Calculated properties

compound, case, functional, remark, IE (higher-E_vac face) [eV], IE (lower-E_vac face) [eV], χ (face with higher E_vac) [eV], χ (surface with lower E_vac) [eV], theoretical band gap (counting any surface states) [eV]
free-standing (100) slab of polar orthorhombic (Pca21) ZrO2 with 6 cation layers, "polar axis c, 1×2 cell, bare, doped with 1 Al for Zr and 1 F for O per 51 Å² cell, dopants in the middle layers", r2SCAN+rVV10, not checked against measurements; the doped film is only metastable; the k-mesh can miss a band edge, 7.59, 7.54, 3.57, 3.52, 4.0